Simulation summary

scalar-relativistic ωB97M-V run on isolated neutral In–Pt atom pair, head-on impact, CM-frame energies, lowest electronic state obtained (remark: not checked against measurements) finished: classical turning point at 1000 eV = 0.753 Å, classical turning point at 3000 eV = 0.555 Å
scalar-relativistic PBE0 run on an isolated pair of neutral N and Au atoms, lowest electronic state found, head-on collision, by centre-of-mass energy (remark: not checked against measurements) finished: classical turning point at 1 eV = 1.495 Å, classical turning point at 3 eV = 1.422 Å, classical turning point at 10 eV = 1.281 Å, classical turning point at 30 eV = 1.103 Å, classical turning point at 100 eV = 0.878 Å, classical turning point at 300 eV = 0.678 Å
scalar-relativistic CCSD(T) run on isolated neutral Br–Ta atom pair, head-on impact, CM-frame energies, lowest electronic state obtained (remark: not checked against measurements) finished: classical turning point at 300 eV = 0.916 Å, classical turning point at 1000 eV = 0.677 Å
scalar-relativistic CCSD(T) run on an isolated pair of neutral Cr and Rh atoms, lowest electronic state found, head-on collision, by centre-of-mass energy (remark: not checked against measurements) finished: classical turning point at 10 eV = 1.406 Å, classical turning point at 30 eV = 1.231 Å, classical turning point at 100 eV = 1.010 Å, classical turning point at 300 eV = 0.802 Å, classical turning point at 1000 eV = 0.598 Å, classical turning point at 3000 eV = 0.4159 Å